Simulation summary

[DFT-r2SCAN] zirconium copper germanide Zr2CuGe4 (Cmcm), r2SCAN structure, axes c < a < b: product ρλ of resistivity and mean free path (constant mean free path, along a) = 17.4 ×10⁻¹⁶ Ω m², product ρλ of resistivity and mean free path (constant mean free path, along b) = 48.6 ×10⁻¹⁶ Ω m², product ρλ of resistivity and mean free path (constant mean free path, along c) = 19.3 ×10⁻¹⁶ Ω m², product ρλ of resistivity and mean free path (constant mean free path, from the conductivity's mean over directions) = 23.1 ×10⁻¹⁶ Ω m²
[LAK on r²SCAN geometries] a-In–Ga–Zn–O with cation ratio In:Ga:Zn = 1:1:4, Zn atom (bonded to 4 O at 1.89 to 2.03 Å), defect-free, quenched sample 4 (remark: such values missed their lab check; a learned potential made the glass; the sign means little, as η is near 1): quadrupole coupling C_Q of ⁶⁷Zn = -21.8 MHz
[r²SCAN with HSE06 band edges + a polaron self-interaction correction] bixbyite scandium oxide, point defect Zr(Sc), on the 8a site with 6 O neighbours at a mean 2.12 Å (remark: a charge may not be stable; such peaks were too low in GaN; this method missed its lab check on levels): emission peak if radiative (hole capture at charge 0) = 4.02 eV
[RPBE + dilute-defect thermodynamics] intermetallic Al2Ca (Fd-3m), point defect Va(Al) (remark: the same calculation in r2SCAN missed its lab check on diffusion in compounds): effective (Arrhenius) formation energy at 300 °C (stoichiometric crystal) = 1.19 eV, effective (Arrhenius) formation energy at 300 °C (0.2 at.% excess Al) = 1.59 eV, effective (Arrhenius) formation energy at 300 °C (0.2 at.% excess Ca) = 0.63 eV
[DFT-r2SCAN] a-In–Ga–Zn–O with cation ratio In:Ga:Zn = 2:1:2, In atom (bonded to 6 O; 2.46 Å from the defect) at interstitial H (charge +1; as a hydroxyl; nearest metals Ga at 2.3 Å, Zn at 2.5 Å, In at 2.5 Å, Ga at 2.6 Å and Zn at 2.9 Å) (remark: not checked against measurements; a learned potential made the glass; without the cell's charged background, about 0.2 eV higher per unit of positive charge; with the core hole its sign may differ): initial-state In 1s binding-energy shift (relative to its element's mean in the defect-free film) = 0.01 eV, initial-state In 1s binding-energy shift (relative to the same atom without the defect) = 0.00 eV
[B2GP-PLYP-D3(BJ)//ωB97X-D3(BJ)] dissociative ionization of gaseous CuCl(OH) to CuCl⁺ + OH + 2e⁻ by electron impact (remark: not checked against measurements): thermochemical threshold energy at 0 K = 11.94 eV
[DFT-PBEsol] hydroxylated alpha-Al2O3 (0001) carrying 15.3 × 10¹⁴ bridging OH/cm², band of the O-H stretch of OH bonded to Hf (one mode per cell) at the reacting site after the step O-HfCl3* + H2O → O-HfCl2(OH)* + HCl (earlier: HfCl4 binds at O-H and loses Cl as HCl), 1.4 nm² cell (remark: not checked against measurements; the product may have lower forms): infrared intensity (per cell, field normal to the surface) = 42 km/mol
[DFT-r2SCAN] P21/c-Hf0.5Zr0.5O2, clamped to the polar phase's (011) plane at +2% biaxial strain, in its own lowest orientation, one quasi-random Hf16Zr16O64 cell (remark: not checked against measurements): mean static permittivity (at fixed strain) = 21.1, static permittivity normal to the film (at fixed strain, with its long axis at about 45° to the film's normal, its twofold axis in the film's plane and the normal within its obtuse angle) = 22.5, mean optical permittivity = 4.92, lowest principal static permittivity (at fixed strain) = 18.4, middle principal static permittivity (at fixed strain) = 22.0, highest principal static permittivity (at fixed strain) = 22.8